First-principles data

BaW$_2$TeO$_9$ [P2$_1$], electron carriers
functional: HSE06 + spin-orbit coupling
Seebeck coefficient S at T = 900 K and doping concentration 1e+18 cm⁻³: -800 μV K⁻¹
Seebeck coefficient S at T = 900 K and doping concentration 1e+19 cm⁻³: -602 μV K⁻¹
Seebeck coefficient S at T = 900 K and doping concentration 1e+20 cm⁻³: -403 μV K⁻¹
Seebeck coefficient S at T = 900 K and doping concentration 1e+21 cm⁻³: -201 μV K⁻¹

LiOH·H$_2$O [C2/m], electron carriers
functional: HSE06 + spin-orbit coupling
Seebeck coefficient S at T = 900 K and doping concentration 1e+18 cm⁻³: -562 μV K⁻¹
Seebeck coefficient S at T = 900 K and doping concentration 1e+19 cm⁻³: -365 μV K⁻¹
Seebeck coefficient S at T = 900 K and doping concentration 1e+20 cm⁻³: -179 μV K⁻¹

Ag2SnTeS2 [Cmc21], holes
functional: r2SCAN + spin-orbit coupling
remark: The undoped crystal's own electrons and holes change the coefficient by 10 μV/K or more up to 10¹⁸ per cm³ at 600 K and up to 10¹⁹ at 900 K, and the second set's often at heavier doping and lower temperature too. Those values, of which some even have their sign reversed, hang on the gap, and on giving electrons and holes the same relaxation time. r2SCAN usually makes a gap too narrow. HSE06 gives these bands a gap of 1.06 eV
Seebeck coefficient S at T = 900 K and doping concentration 1e+18 cm⁻³: -140 μV K⁻¹
Seebeck coefficient S at T = 900 K and doping concentration 1e+19 cm⁻³: 382 μV K⁻¹
Seebeck coefficient S at T = 900 K and doping concentration 1e+20 cm⁻³: 323 μV K⁻¹
Seebeck coefficient S at T = 900 K and doping concentration 1e+21 cm⁻³: 147 μV K⁻¹

LiLa$_2$HO$_3$ [Immm], hole transport
functional: HSE06 + spin-orbit coupling
Seebeck coefficient S at T = 900 K and doping concentration 1e+18 cm⁻³: 668 μV K⁻¹
Seebeck coefficient S at T = 900 K and doping concentration 1e+19 cm⁻³: 469 μV K⁻¹
Seebeck coefficient S at T = 900 K and doping concentration 1e+20 cm⁻³: 271 μV K⁻¹
Seebeck coefficient S at T = 900 K and doping concentration 1e+21 cm⁻³: 86 μV K⁻¹